{"compound": "GaInLa2", "space_group": "P4/mmm, No. 123", "method": "PET-MAD-S 1.6 (machine-learned potential)", "elastic constant C11 [GPa]": 45.07, "elastic constant C12 [GPa]": 56.70, "elastic constant C13 [GPa]": 45.14, "elastic constant C33 [GPa]": 41.92, "elastic constant C44 [GPa]": 24.21}
{"compound": "GeLiZn", "space_group": "F-43m, No. 216", "method": "SevenNet-l3i5 (machine-learned potential)", "elastic constant C11 [GPa]": 35.32, "elastic constant C12 [GPa]": 44.83, "elastic constant C44 [GPa]": -115.3}
{"compound": "AgLaSb2Zn", "space_group": "P3m1, No. 156", "method": "DFT-PBEsol", "remark": "doubtful: the cell is unstable against strain in DFT", "elastic constant C11 [GPa]": 105.4, "elastic constant C12 [GPa]": 44.04, "elastic constant C13 [GPa]": 43.01, "elastic constant C33 [GPa]": 93.00, "elastic constant C44 [GPa]": -27.70}
{"compound": "CuTiW", "space_group": "I4mm, No. 107", "method": "optB88-vdW", "remark": "doubtful: the cell is unstable against strain in DFT", "elastic constant C11 [GPa]": 172.0, "elastic constant C12 [GPa]": 237.9, "elastic constant C13 [GPa]": 149.4, "elastic constant C33 [GPa]": 227.3, "elastic constant C44 [GPa]": 68.37}